Within DFT-LDA, hexagonal PbS (lead monosulfide) in P63/mmc is found to have an energy difference ΔE vs. the rock salt (B1) structure of 67.22 meV/atom. Within DFT (PBEsol), zincblende lithium iodide is found to have an energy difference ΔE vs. the rock salt (B1) structure of 11.29 meV/atom. zincblende magnesium selenide was studied in PET-OMAD-S (machine-learned potential), where its energy difference ΔE vs. the rock salt (B1) structure equals 52.59 meV/atom.